Compound, Symmetry, Case, Method, Remark, Result
Ge, Fd-3m, "interstitial Fe at the 30° Shockley partial, Burgers vector 1/6⟨112⟩, line along ⟨110⟩, glide plane (111), core structure: glide set, with its core atoms paired along the line, one defect per 16.1 Å of line", r2SCAN, not checked against measurements, ε(+1/0) − E_VBM in the bulk 0.33 eV
GaAs, F-43m, "O on As's site at the As core of the perfect 60° dislocation, Burgers vector 1/2⟨110⟩, line along ⟨110⟩, glide plane (111), core structure: glide set, with a 5/7 ring and a single period, one defect per 16.0 Å of line", HSE06 on r2SCAN geometries, "not checked against measurements; includes the potential of a charged line, which depends on the cell", (+1/-1) transition level above the bulk valence band maximum for the defect at the dislocation core 0.87 eV
ZnO (zinc oxide), P63mc, "substitutional N on the O site at a mixed-type threading dislocation with b = a + c, b = 1/3⟨11-23⟩, line direction [0001], slip plane (1-100), lowest-energy core found, one defect every 10.4 Å along the line", r2SCAN, not checked against measurements, (+2/0) transition level above the bulk valence band maximum for the defect at the dislocation core 0.36 eV; (0/-1) transition level above the bulk valence band maximum for the defect at the dislocation core 0.92 eV; ε(0/-1) − E_VBM in the bulk 0.63 eV
AlN (aluminum nitride), P63mc, "substitutional C on the N site at a mixed-type threading dislocation with b = a + c, b = 1/3⟨11-23⟩, line direction [0001], slip plane (1-100), lowest-energy core found, one defect every 10.0 Å along the line", r2SCAN, not checked against measurements, (+1/0) transition level above the bulk valence band maximum for the defect at the dislocation core 1.58 eV; (0/-1) transition level above the bulk valence band maximum for the defect at the dislocation core 2.07 eV; ε(+1/0) − E_VBM in the bulk 0.23 eV; ε(0/-1) − E_VBM in the bulk 1.21 eV
SiC, P63mc, "Cl on C's site at the C core of the basal 30° Shockley partial, 4H polytype, Burgers vector 1/3⟨1-100⟩, line along ⟨11-20⟩, glide plane (0001), core structure: glide set, with its core atoms paired along the line, one defect per 12.3 Å of line", r2SCAN, not checked against measurements, (+2/+1) transition level above the bulk valence band maximum for the defect at the dislocation core 0.60 eV; ε(+3/+2) − E_VBM in the bulk 1.36 eV; ε(+2/+1) − E_VBM in the bulk 1.81 eV; ε(+1/0) − E_VBM in the bulk 2.05 eV; ε(0/-1) − E_VBM in the bulk 2.45 eV